## InGa3Al2P6 in Pm, +0.5% uniaxial strain along [010]
DFT (PBE) results
remark: doubtful
electron band mass: 0.21 mₑ

## HfGeSi2O8 in I-4m2, -1% biaxial strain in the (001) plane
LAK results
electron band mass: 0.42 mₑ

## ScIn2GaN4 in Cm, No. 8, at 7.5 GPa
DFT (PBEsol) results
electron band mass: 0.16 mₑ

## 2H-SiGe
r2SCAN meta-GGA results
remark: doubtful
electron band mass: 0.28 mₑ

## RbLaO2 in R-3m, No. 166
PBE+D3 results
electron band mass: 0.68 mₑ

## Mo2S3Se, sheet, +1.5% uniaxial strain along a shortest lattice vector, other dimensions held
DFT (PBE) results
electron band mass: 0.46 mₑ

## clinoenstatite (MgSiO3) in P2_1/c, No. 14, +1.6% biaxial strain in the (010) plane, other dimensions held
r2SCAN meta-GGA results
electron band mass: 0.43 mₑ

## Sc2GaAl3N6 in Cm
DFT (PBE) results
electron band mass: 0.32 mₑ

## Ge3Si3N8 in Pm, No. 6, -1.5% biaxial strain in the (100) plane, other dimensions held
DFT (PBEsol) results
electron band mass: 0.39 mₑ

## Ba3ZrTi2O9 in P4/mmm, No. 123, -1.2% biaxial strain in the (001) plane
DFT (PBEsol) results
electron band mass: 0.62 mₑ

## InBN2 in C2/m, No. 12
r2SCAN meta-GGA results
remark: doubtful: the gap is so narrow that the bands may be inverted
electron band mass: 0.20 mₑ

## BaCaMg2O4 in P4/mmm, No. 123
DFT (PBE) results
electron band mass: 0.29 mₑ

## NaInBr4 in R-3m, No. 166
DFT (PBE) results
electron band mass: 0.31 mₑ

## InAl7P8 in R3m
PBE+D3 results
electron band mass: 0.34 mₑ

## InPO4 in Cmmm
DFT (PBE) results
electron band mass: 0.22 mₑ

## GeTi3O8 in R3m, No. 160, +3.6% biaxial strain in the (0001) plane
DFT-LDA results
electron band mass: 1.26 mₑ

## Hf2ZrTiO8 in Pmm2, at 1.5 GPa
r2SCAN meta-GGA results
remark: doubtful
electron band mass: 3.33 mₑ

## Sr2HfTiO6 in Amm2, No. 38
vdW-DF-cx results
electron band mass: 1.80 mₑ

## Pb2ZrSnO6 in R3m, No. 160
DFT (PBE) results
electron band mass: 0.36 mₑ

## SnPbBi4Te8, sheet
r2SCAN meta-GGA results
remark: doubtful: the gap is so narrow that the bands may be inverted
electron band mass: 0.12 mₑ

## AlB2P2Sb in P3m1
DFT (PBEsol) results
remark: doubtful: the gap is so narrow that the bands may be inverted
electron band mass: 0.34 mₑ

## Zn5S4Se in R3m
PBE+D3(BJ) results
electron band mass: 0.16 mₑ

## Ba2ZrPbO6 in P4/mmm, No. 123
r2SCAN meta-GGA results
electron band mass: 0.22 mₑ

## KLaHf2S6 in P4/mmm, No. 123
r2SCAN meta-GGA results
electron band mass: 0.29 mₑ